Computed values

1. Hf(NH3)F* → Hf(NH2)(HF)* on Hf/N-terminated HfN(100): harmonic transition-state theory on RPBE//rev-vdW-DF2 (remark: probably too high; no saddle, and the path may rise further; a reactant or product has no intact minimum) log10 of the forward rate constant in s⁻¹ at 200 °C -7.6, log10 of the forward rate constant in s⁻¹ at 300 °C -3.7, log10 of the forward rate constant in s⁻¹ at 400 °C -0.9
2. the gas-phase ion-pair formation e⁻ + Ni(OH)(dmamp) → Ni(dmamp)⁺ + OH⁻ + e⁻, dmamp: 1-dimethylamino-2-methyl-2-propoxo: PBE0-D3(BJ)//ωB97X-D3(BJ) (remark: not checked against measurements) 0 K thermochemical threshold energy 8.76 eV
3. carborundum [No. 216], P substituting for Si at the C core of the Lomer edge dislocation, Burgers vector 1/2⟨110⟩, line along ⟨110⟩, glide plane (001), core structure: 5/7 ring, one defect per 12.3 Å of line: HSE06 on r2SCAN geometries (remark: the same calculation in r2SCAN missed its lab check in Si; the crystal between the cell's cores is strongly sheared) binding energy to the dislocation in charge state +1 (positive = attractive) 0.69 eV
4. zinc telluride, Te vacancy (V_Te), spin state with total moment 0 μB for defect charge +2 and 1 μB for defect charge +1: DD-r2SCAN (remark: one charge is never the lowest (negative U); one vibration describes it poorly; such barriers missed their lab check, and real ones can be far lower) Marcus barrier for conduction-band electron capture by the +2 charge state 0.00 eV, hole capture barrier from Marcus theory (initial charge state +1) 0.21 eV
5. product complex of the gas-phase protolysis Rh(EtCp)(chd) + CH3OH → Rh(CH3O)(chd) + EtCpH, singlet; EtCpH: 1-ethylcyclopentadiene, chd: 1,3-cyclohexadiene: ωB97X-D3(BJ) r_H–C (bond formed during the reaction) 1.10 Å, Mayer bond index of the H-C bond that the reaction creates 0.92
6. reaction SiH3CH3* → CH3* + SiH3* on Si-terminated PtSi(011) (axes b < a < c) precovered with 5.1 F per nm², surface cell area 1.58 nm²: harmonic transition-state theory on r2SCAN+rVV10//rev-vdW-DF2 (remark: the same calculation in rev-vdW-DF2 missed its lab check on clean surfaces' barriers; it may split as it lands) log10 of the forward rate constant in s⁻¹ at 200 °C -11.8, log10 of the forward rate constant in s⁻¹ at 300 °C -7.6, log10 of the forward rate constant in s⁻¹ at 400 °C -4.7
7. LiNbO3-type lithium metatantalate, Hf incorporated on the Ta sublattice (Hf_Ta), Δμi = 0 for all elements, relative to the elemental phases: DFT-HSE06 (remark: a hybrid suits this metal reservoir poorly; not checked against measurements) formation energy at the VBM for charge state +1 0.19 eV
8. amorphous indium gallium zinc oxide (In:Ga:Zn = 1:1:2 in atomic ratio) with interstitial hydrogen, N = 162 atoms, sample 4: r2SCAN + transition-state theory (remark: a learned potential made the glass; the activation energy is too high, to judge by measurements) log₁₀(D / cm² s⁻¹) in charge state +1 at 100 °C -19.6, log₁₀(D / cm² s⁻¹) in charge state +1 at 200 °C -15.8, log₁₀(D / cm² s⁻¹) in charge state +1 at 300 °C -13.3
9. Al7BN8 [No. 8], Pt incorporated on the B sublattice (Pt_B), ordered phase of the alloy: G₀W₀@r2SCAN + r2SCAN relaxation energies (remark: spin-orbit coupling matters here, and is left out; less sure for a partly filled d or f shell; a charge may not be stable; an unsure finite-size correction; the host's gap may be too narrow; not converged with the cell's size; not checked against measurements) (3+/2+) charge transition level above the VBM 0.00 eV
10. tantalum monophosphide [No. 109], freestanding 1.14-nm-thick (001)-oriented thin film, 8 atomic layers thick, inequivalent surfaces, Ta-terminated top covered by an ordered nitrogen overlayer at 9 atoms nm⁻²: PBEsol + non-self-consistent spin-orbit coupling on rescaled r2SCAN geometries DOS at EF per conductor atom 0.402 states/(eV atom)
11. bare alpha-Al2O3 (0001), N atom (bonded to 2 C and Ta, and to Al of the surface; N-C 1.49 Å, N-Ta 2.22 Å, N-surface Al 1.99 Å) of intact adsorbed Ta(NMe2)5, adsorbed at a surface density of 0.73 × 10¹⁴ per cm²: HSE06 ΔSCF on r2SCAN+rVV10 geometries (remark: not checked against measurements; partly dissociated, with a bond stretched by over 18%; at best metastable, as a reacted form is lower) nitrogen 1s core-level binding-energy shift relative to N bonded to 2 C and Ta in gaseous Ta[N(CH3)2]5, mean of 5 atoms of this kind 1.44 eV
12. gallium mononitride, B interstitial defect (B_i), charge state +3: PBEsol (partly with r2SCAN force constants) + T-matrix (remark: not checked against measurements; the defect's scattering is probably a little low; a charged defect's resonance can depend on the cell's size; from a small supercell, whose images affect the defect strongly; rough, as an atom is too loosely held to be harmonic; the force constants are rough) lowest phonon scattering resonance frequency (sharp or broad) from phase-shift analysis 1.3 THz